Computed values

At the r²SCAN level, TiCo2Al3 (No. 123) shows a Ti 3d projected DOS at the Fermi level (states/eV per Ti atom) of 1.18, a Co 3d projected DOS at the Fermi level (states/eV per Co atom) of 0.43 and an Al 3p projected DOS at the Fermi level (states/eV per Al atom) of 0.15. At the r²SCAN level, Pd5Al2Ge (No. 55) shows a Pd–Ge nearest-neighbor distance of 2.46 Å and a Pd–Al nearest-neighbor distance of 2.53 Å. According to r²SCAN, ZnSb2O6 (No. 162) has an abs(C_Q) for Sb of 82.5 MHz, a highest NQR transition frequency for Sb of 24.7 MHz, an O-site V_zz of -11.6 ×10²¹ V/m², an EFG asymmetry parameter η at the O site of 0.27, an abs(C_Q) for O of 7.16 MHz and a highest NQR transition frequency for O of 2.12 MHz. At the r²SCAN level, Pd8Ag (No. 139) shows a magnetic moment of 0.21 μ_B/atom. At the r²SCAN shifted to the HSE06 gap level, CsClF2 (No. 58) shows a static index of refraction (electronic only) of 1.54, an electronic dielectric constant of 2.38, an index of refraction at 589 nm of 1.56, a long-wavelength birefringence of 0.211, a double refraction for 589 nm light of 0.227 and an Abbe number of 45. At the r²SCAN level, Zn5Ga2Al12 (Immm) shows a mean atomic volume of 16.3 Å3/atom. According to r²SCAN, LaPd8Ga4 (No. 139) has an imaginary dielectric function ε_2 (interband only) at 3 eV of 12 and an imaginary dielectric function ε_2 (interband only) at 5 eV of 6.4. At the r²SCAN+U level, K3Co(NO2)6 (Fm-3) shows a computed lowest direct bandgap of 3.16 eV. At the r²SCAN level, KCd(CO3)2 (No. 15) shows a computed band gap of the insulating spin channel of 4.93 eV. At the HSE level, NaPdF4 (No. 14) shows a computed lowest direct bandgap of 2.73 eV. According to r²SCAN, Au6ZnGe2 (C2/m) has a ħω_p of 6.07 eV, a r.m.s. Fermi speed of 8.98 ×10⁵ m/s, a λ × ρ_0 of 12.4 ×10⁻¹⁶ Ω m², a lowest Drude plasma frequency of 5.74 eV, a ħω_p (max) of 6.40 eV and an electrical resistivity times electron mean free path (ρ·λ) for transport along the best axis of 11.1 ×10⁻¹⁶ Ω m². According to r²SCAN, Ti2AlSn (No. 119) has a computed electronic band gap of 0.00 eV.